Computed values

DD-PBE0 on HSE06 geometries run on anatase TiO2 (space group I41/amd), Cr on Ti's site, charge +2, spin 1, about Cs symmetry, nucleus: Ti with 6 O at 1.86 to 2.02 Å, 3.0 Å from the atom with the most spin, mean of 2 alike (remark: hardly checked against measurements for such a metal; a lower, rearranged state exists; the ground state is unsure) finished: ⁴⁷Ti Fermi contact term a_iso = -3.53 MHz, axial component of the ⁴⁷Ti hyperfine tensor, (A∥ − a_iso)/2 = -0.36 MHz